Computed values

| Formula | System | Theory | Remark | Mean Born effective charge of Sr along a [e] | Mean Born effective charge of Sr along b [e] | Mean Born effective charge of Sr along c [e] | Mean Born effective charge of Hf along a [e] | Mean Born effective charge of Hf along b [e] | Mean Born effective charge of Hf along c [e] |
|---|---|---|---|---|---|---|---|---|---|
| perovskite cell of 8 SrZrO3 units with 6 of its zirconium atoms replaced by hafnium | single SQS, zero stress, space group P21/m, pseudocubic axes a ≤ b ≤ c | PBEsol on r²SCAN+rVV10 geometries | not checked against measurements | 2.47 | 2.53 | 2.52 | 5.72 | 5.78 | 5.75 |